Computed values

When SrCa2Sb2 in P-3m1 is calculated with r2SCAN+rVV10, the hole mass in the heaviest direction is 1.83 mₑ, the holes' distance to the next band at their edge is 0.48 eV, the holes' least distance to the next band, among the states near their edge is 0.37 eV and the distance from the holes' edge to the other spin's is 0.00 eV.